Computed values

| crystal | space group | functional | static dielectric constant | measured |
|---|---|---|---|---|
| quicklime (CaO) | P6_3/mmc, No. 194 | r²SCAN | 13 | CaO (Fm-3m): static permittivity = 11.8 (ceramic, at 1 MHz) |